Computed values

Q: What does HSE06-D3(BJ)//r²SCAN+rVV10 give for the etch step (*Si)SiI3 → *SiI + SiI2(g) (SiI2 leaving; once the site has reacted with 2 HI) on dimerized Si(100)-(2×1) with one terminal Si-H bond per dimer atom (simulation box with 1.18 nm² in-plane area) (remark: its k-points omit Γ, so the gap may be too wide; may include the relief of strain in an etched pit)?
A: The calculated gap between the highest occupied and lowest unoccupied levels of the thin slab, surface states included, after the step and loss of any gaseous product is 2.27 eV, the E_HOMO − E_vac of the slab (after the step, any gaseous product desorbed) is -5.66 eV and the vacuum-aligned lowest unoccupied level of the product slab, free of gaseous products is -3.38 eV.

Task: estimate the HSE06-D3(BJ)//r²SCAN+rVV10 result for a neutral S atom on C's site in (11-20)-oriented 4H-SiC with its surface capped by H atoms (simulation box cross-sectional area: 1.07 nm2) (remark: its k-points omit Γ, so the gap may be too wide; the dopant has lost some of that site's bonds).
Answer: calculated gap of the thin slab including surface states, with S in the top atomic layer 2.76 eV, HOMO energy of the slab with S in the top atomic layer vs. vacuum -4.42 eV, lowest empty level of the slab with S in the surface atomic layer, with respect to the vacuum level -1.67 eV, calculated gap of the thin slab with its surface states (with S in the top atomic layer, without that site's H) 1.44 eV, highest occupied level of the slab (with S in the top atomic layer, without that site's H, relative to vacuum) -3.80 eV and lowest unoccupied level of the slab (with S in the top atomic layer, without that site's H, relative to vacuum) -2.36 eV

Q: What does HSE06-D3(BJ)//r²SCAN+rVV10 give for the reaction La-O-H* + AlMe3 → La-O-AlMe2* + CH4 (next cycle's ligand exchange; following O-H* + LaCp3 → O-La(C5H5)2* + CpH and then O-La(C5H5)2* + H2O → O-La(C5H5)(OH)* + CpH and then O-La(C5H5)(OH)* + H2O → O-La(OH)2* + CpH; the grafted La is bonded to two O and two OH of the surface) on OH-terminated α-cristobalite SiO2(101) with 4.9 OH nm⁻² as single silanols (simulation box cross-sectional area: 1.63 nm2) (remark: the starting surface has a lower form)?
A: The calculated E_gap (thin slab, incl. surface states, before reaction) is 6.73 eV, the pre-reaction HOMO level of the slab relative to E_vac is -7.96 eV, the slab LUMO energy relative to vacuum before the reaction step is -1.23 eV, the calculated thin-slab band gap including surface states at the transition state is 5.60 eV, the calculated E_gap (thin slab, incl. surface states, after reaction, any gas product removed) is 5.86 eV and the energy of the slab's highest occupied state with respect to vacuum after reaction and desorption of any gaseous byproduct is -7.01 eV.

Task: estimate the HSE06-D3(BJ)//r²SCAN+rVV10 result for the etch step (*Ge)(*Si)Ge(OH)2 + H2O(g) → (*Ge)Ge(OH)3 + *SiH (H2O breaking the Ge-Si back bond; once the site has reacted with 1 H2O) on Si0.5Ge0.5(100)-(2×1):H (one H per dimer atom) (the Ge whose 2.40 Å bond is severed, initially bonded to O (1.79, 1.80 Å), Si (2.40 Å) and Ge (2.44 Å), simulation cell of 1.22 nm²) (remark: its k-points omit Γ, so the gap may be too wide; one random arrangement of the alloy).
Answer: calculated electronic gap of the starting thin slab model, counting surface states 2.09 eV, E_HOMO (slab, before reaction, vs. vacuum) -5.30 eV, lowest unoccupied level of the slab relative to the vacuum level before reaction -3.21 eV, calculated band gap of the thin slab at the transition state, including surface states 1.68 eV and calculated gap between the highest occupied and lowest unoccupied levels of the thin slab with adsorbed products, including surface states 2.22 eV

Task: estimate the r²SCAN+rVV10 result for the reaction Si2Cl6 → SiCl3* + SiCl3* (dissociative adsorption; SiCl3 = trichlorosilyl) on TiO2(101) (anatase), bare (simulation box cross-sectional area: 1.16 nm2).
Answer: calculated E_gap (thin slab, incl. surface states, before reaction) 2.89 eV and calculated thin-slab band gap including surface states at the transition state 0.78 eV

Task: estimate the HSE06-D3(BJ)//r²SCAN+rVV10 result for the etch step SOCl2(g) → Cl (on 1 Al) + SOCl (on 1 Al and 1 N), with the surface's Al-N formed, and Al-N parted (SOCl2 breaking its S-Cl bond) on clean AlN(10-10) (simulation box with 0.93 nm² in-plane area) (remark: a lower product lies off this path; crowded by its periodic images).
Answer: calculated gap between the highest occupied and lowest unoccupied levels of the thin slab with adsorbed products, including surface states 3.88 eV

Q: What does HSE06-D3(BJ)//r²SCAN+rVV10 give for the reaction N-SiH2(NEt2)* + N2H4 → N-SiH2(NHNH2)* + HNEt2 (co-reactant's ligand exchange; following N-H* + SiH2(NEt2)2 → N-SiH2(NEt2)* + HNEt2; the grafted Si is bonded to one NH of the surface) on (0001) face of β-Si3N4 bearing 6.0 NH2 and 6.0 NH per 100 Å² (simulation box cross-sectional area: 1.50 nm2)?
A: The calculated E_gap (thin slab, incl. surface states, before reaction) is 4.20 eV, the pre-reaction HOMO level of the slab relative to E_vac is -4.97 eV, the slab LUMO energy relative to vacuum before the reaction step is -0.77 eV, the calculated thin-slab band gap including surface states at the transition state is 4.11 eV, the calculated E_gap (thin slab, incl. surface states, after reaction, any gas product removed) is 4.33 eV and the energy of the slab's highest occupied state with respect to vacuum after reaction and desorption of any gaseous byproduct is -5.16 eV.

Q: What does HSE06-D3(BJ)//r²SCAN+rVV10 give for the etch step CH2F2(g) → CH2F (on 1 As) + F (on 1 Ga) (CH2F2 breaking its C-F bond) on clean In0.5Ga0.5As(110) (simulation box with 1.46 nm² in-plane area) (remark: its k-points omit Γ, so the gap may be too wide; the alloy is an ordered stand-in)?
A: The calculated electronic gap of the starting thin slab model, counting surface states is 1.97 eV, the E_HOMO (slab, before reaction, vs. vacuum) is -5.54 eV, the lowest unoccupied level of the slab relative to the vacuum level before reaction is -3.56 eV, the calculated band gap of the thin slab at the transition state, including surface states is 1.99 eV and the calculated gap between the highest occupied and lowest unoccupied levels of the thin slab with adsorbed products, including surface states is 2.00 eV.